Calculations on substitutional Pd at a top-layer Al site of the Al/Rh-terminated RhAl(110) surface with rev-vdW-DF2 yield a height of Pd above the clean surface's top atoms of 0.12 Å, a displacement of Pd from the lattice site of 0.12 Å, a distance from Pd to the nearest Rh of 2.69 Å, a distance from Pd to the nearest Al of 2.85 Å, a Bader charge of Pd of -0.34 e and a largest displacement of a host atom of 0.14 Å.